wurtz-kesterite Ag<sub>2</sub>ZnSiS<sub>4</sub>, Cl<sub>S</sub> defect (site 2 of 4), on 1 of 16 sublattice sites / DFT-LDA / calculated widest gap near the Fermi level: 1.199 eV / calculated gap between filled and empty levels: 0.000 eV; vs lab value: undoped Ag2ZnSiS4 (monoclinic, Pc): band gap 3.28 eV (direct)
GaAlAsSb in P-4m2, no. 115, Cu<sub>i</sub><sup>0</sup> defect, periodic cell with 32 atoms / HSE / calculated widest gap near the Fermi level: 0.607 eV / calculated gap between filled and empty levels: 0.000 eV
K<sub>2</sub>YSbTe<sub>4</sub> in P2/m, no. 10, Br<sub>Te</sub> defect (next to 2 Sb and 1 Y), on 1 of 16 sublattice sites / HSE / calculated widest gap near the Fermi level: 1.449 eV / calculated gap between filled and empty levels: 0.000 eV
Ga<sub>7</sub>AlP<sub>8</sub> in Cm, no. 8, B<sub>Ga</sub> defect (site 2 of 7), dopant: B, 7.14% / HSE / calculated widest gap near the Fermi level: 1.354 eV / calculated gap between filled and empty levels: 1.354 eV
HfZrSn<sub>2</sub>S<sub>8</sub> in P2/m, no. 10, V<sub>Sn</sub><sup>0</sup> defect (site 2 of 2), periodic cell with 24 atoms / HSE06+D3(BJ) / calculated widest gap near the Fermi level: 0.741 eV / calculated gap between filled and empty levels: 0.741 eV / net spin moment of the cell: 0.000 μB / largest spin moment on one atom: 0.000 μB
US2O9 in P-1 / DD-RSH-CAM / calculated widest gap near the Fermi level: 8.211 eV / calculated gap between filled and empty levels: 8.211 eV
Sc4GaAl3N8 in Cm, Y substituting for Sc (site 4 of 4), 1 in 8 / r²SCAN / calculated widest gap near the Fermi level: 2.996 eV / calculated gap between filled and empty levels: 2.996 eV
SnGe<sub>6</sub> in P-1, no. 2 / HSE / calculated widest gap near the Fermi level: 0.235 eV / calculated gap between filled and empty levels: 0.235 eV